First-principles data

HSE06 predicts that In3Se [#166] has a DOS near E_F (about ±0.4 eV) of 0.333 states/eV per atom.

r2SCAN predicts that Hf2AsP [#166] has a DOS near E_F (about ±0.4 eV) of 0.391 states/eV per atom.

PBEsol gives a neutral vacancy on the Pd sublattice (V(Pd)) (site 5 of 5) in PtPd12In3 [#123] (32 atoms per supercell) a DOS near E_F (about ±0.4 eV) of 0.922 states/eV per atom.

r2SCAN predicts that a neutral native O interstitial (O(i)) in Zr2O [#162] (27 atoms per supercell) has a DOS near E_F (about ±0.4 eV) of 0.377 states/eV per atom.